PBEsol gives CaFe2Si2 (Fmmm) an atomic volume of 14.8 Å3/atom. r2SCAN+rVV10 gives a 2D slab of zinc molybdate (ZnMoO₄) (C2/c) (1 ML) an ionization energy of 7.97 eV.